Task: estimate the HSE06-D3(BJ) result for the band of the O-H stretch of hydrogen-bonded OH bonded to Hf and Si (one mode per cell) at the reacting site after the step O-HfCl3* + H2O2 → O-HfCl2(OOH)* + HCl (earlier: HfCl4 binds at O-H and loses Cl as HCl) on hydroxylated (101) face of α-cristobalite SiO2 with 4.9 OH nm⁻² present as single silanols (1.6 nm² cell) (remark: such values missed their lab check in r2SCAN+rVV10; the product may have lower forms).
Answer: harmonic frequency 3622 cm⁻¹

Task: estimate the PBEsol result for the band of the symmetric Si-O stretch of O bonded to C and Si (mixed with the O-C stretch of CH2 bonded to C and O; Ga-O stretch of O bonded to Ga and Si; one mode per cell) at the reacting site after the step O-H* + Si(OEt)4 → O-Si(OEt)3* + EtOH on amorphous InGaZnO4 with 6.9 OH per nm² (1.2 nm² cell) (remark: such values missed their lab check in r2SCAN+rVV10; one small patch, and a learned potential made the glass; the product may have lower forms).
Answer: harmonic frequency 685 cm⁻¹

Q: What does r²SCAN+rVV10 give for the band of the C-C stretch of CH bonded to two C and Ru (mixed with the bend of CH bonded to two C and Ru; the higher in wavenumber of 2 such; 2 modes per cell) at the reacting site after the step Si-H* + RuCp2 → Si-Ru(C5H5)* + CpH on Si(100)-(2×1), with one H on each dimer atom (1.2 nm² cell) (remark: the product may have lower forms)?
A: The harmonic band position averaged over modes with intensities as weights is 1369 cm⁻¹ and the ν̃_harm with H replaced by ²H is 1339 cm⁻¹.

Q: What does PBEsol give for the band of the scissor of NH2 bonded to Si (7 modes per cell) at the reacting site before the step N-H* + HfI4 → N-HfI3* + HI on β-Si3N4(0001) with 6.0 NH2 and 6.0 NH per nm² (1.5 nm² cell) (remark: such values missed their lab check in r2SCAN+rVV10)?
A: The harmonic band position averaged over modes with intensities as weights is 1449 cm⁻¹.

Q: What does r²SCAN+rVV10 give for the band of the Hf-O stretch of OH bonded to Hf (2 modes per cell) on amorphous HfO2 with 6.7 OH/nm² (1.2 nm² cell) (remark: such values missed their lab check in r2SCAN+rVV10; one small patch, and a learned potential made the glass)?
A: The harmonic band position averaged over modes with intensities as weights is 566 cm⁻¹.

Q: What does RPBE at r²SCAN's lattice give for N on Se's site next to a vacancy of Se in zinc-blende ZnSe (F-43m) (charge -1, Cs symmetry, local vibrational mode: the 2nd highest of 4) (remark: the structure may be metastable in r2SCAN)?
A: The harmonic mode frequency ω (64-site supercell, Brillouin zone sampled at one point) is 524 cm⁻¹.

Task: estimate the r²SCAN result for the (B_Al + N_i) complex in aluminium nitride (charge +3, Cs symmetry, local vibrational mode: the 2nd highest of 5) (remark: the structure may be metastable in r2SCAN).
Answer: harmonic vibrational frequency 1193 cm⁻¹ and harmonic LVM frequency for ¹⁰B instead of ¹¹B at the defect B site 1232 cm⁻¹

Task: estimate the r²SCAN result for the (Si_In + O_i) complex in bixbyite diindium trioxide (No. 206) (charge +1, C1 symmetry, further mode above the host's phonon bands: the only one, largest on an O with 3 In as neighbours).
Answer: harmonic vibrational frequency 651 cm⁻¹

Task: estimate the rev-vdW-DF2 result for the band of the skeletal bend at Ti bonded to three N and three Ru (one mode per cell) at the reacting site after the step Ti(NMe2)4 → Ti(NMe2)3* + NMe2* on clean Ru(0001) surface (1.0 nm² cell) (remark: such values missed their lab check in r2SCAN+rVV10; the product may have lower forms).
Answer: harmonic frequency 316 cm⁻¹

Q: What does r²SCAN+rVV10 give for the band of the N-H stretch of NH bonded to three Mo (one mode per cell) at the reacting site after the step NH2* → NH* + H* (earlier: NH2 is adsorbed alone) on clean Mo(110) surface (1.1 nm² cell) (remark: such values missed their lab check in r2SCAN+rVV10; the product may have lower forms)?
A: The harmonic frequency is 3451 cm⁻¹, the Morse estimate of the anharmonic vibrational wave number is 3285 cm⁻¹ and the ν̃_harm with H replaced by ²H is 2524 cm⁻¹.

Task: estimate the HSE06 at r²SCAN's lattice result for the (Mg_Ga + F_i) complex in gallium mononitride (charge 0, Cs symmetry, local vibrational mode: the 3rd highest of 6, mostly of atoms other than the defect's F and Mg) (remark: may lie within the host's longitudinal optical band).
Answer: harmonic vibrational frequency 750 cm⁻¹

Task: estimate the HSE06 at r²SCAN's lattice result for the (C_O + Y_Al) complex in alpha-aluminum(III) oxide (charge +3, C1 symmetry, local vibrational mode: the 2nd highest of 2, mainly a stretch of O-C) (remark: its lab check passed, but had no case like this).
Answer: harmonic vibrational frequency 1012 cm⁻¹

Task: estimate the rev-vdW-DF2 result for the band of the in-plane vibration of H bonded to three Rh (the higher in wavenumber of 2 such; one mode per cell) at the reacting site before the step Me* + H* → CH4 (earlier: CH4 dissociates at a bond to H) on bare Rh(111) (1.0 nm² cell) (remark: such values missed their lab check in r2SCAN+rVV10).
Answer: harmonic frequency 793 cm⁻¹

Q: What does r²SCAN give for the (Al_Zn + Mg_Zn) complex in zinc monoxide (charge +1, Cs symmetry, local vibrational mode: the 8th highest of 9, in a phonon gap) (remark: its lab check passed, but had no case like this)?
A: The harmonic vibrational frequency is 302 cm⁻¹ and the harmonic frequency with ²⁶Mg replacing ²⁴Mg at the defect's Mg site is 301 cm⁻¹.

Q: What does r²SCAN+rVV10 give for a gain peak (mostly the N-C stretch of CH3 bonded to N; the lower in wavenumber of 2 such) in the infrared difference spectrum (after less before, reacting groups only, field normal to the surface, 20 cm-1 line width) of the step Ge-H* + Hf(NEtMe)4 → Ge-Hf(NEtMe)3* + HNEtMe on H/Ge(100)-(2×1) at 1 ML coverage (one H on each dimerized Ge) (1.3 nm² cell) (remark: the product may have lower forms)?
A: The harmonic frequency is 992 cm⁻¹.

Task: estimate the PBEsol at r²SCAN's lattice result for the (O_As + Sn_Ga) complex in gallium monoarsenide (charge 0, C3v symmetry, local vibrational mode: the only one, 2-fold degenerate).
Answer: harmonic mode frequency ω (64-site supercell, Brillouin zone sampled at one point) 390 cm⁻¹

Q: What does r²SCAN give for the (Mg_Si + Ti_Si) complex in 4H-carborundum (4H polytype, charge 0, C1 symmetry, local vibrational mode: the 2nd highest of 4, mostly of atoms other than the defect's Mg, in a phonon gap) (remark: its lab check passed, but had no case like this; the ground state's spin is unsure)?
A: The harmonic vibrational frequency is 668 cm⁻¹, the harmonic frequency with ²⁶Mg replacing ²⁴Mg at the defect's Mg site is 668 cm⁻¹ and the harmonic frequency with ¹³C replacing one ¹²C atom 2.12 Å from the defect's Mg is 655 cm⁻¹.

Q: What does HSE06 at r²SCAN's lattice give for Sn on C's site next to interstitial C in C (Fd-3m) (charge -2, Cs symmetry, local vibrational mode: the 2nd highest of 6 found about its light atoms) (remark: the defect has a further local mode, which wasn't calculated)?
A: The harmonic vibrational frequency is 1668 cm⁻¹.